Simulation summary

[HSE06] Sn2Ge3C (P3m1): formation energy = 0.46 eV per atom